According to r²SCAN+rVV10, a Cl atom (bonded to W; one of 2 alike) of intact adsorbed WOCl4 on Ru(0001), with a quarter layer of O in hcp hollows (2×2) (coverage 0.99 per nm²) (remark: at best metastable, as a reacted form is lower) has a bond length Cl-W of 2.30 Å and a height above the adsorbate-free surface's top heavy atom of 2.6 Å.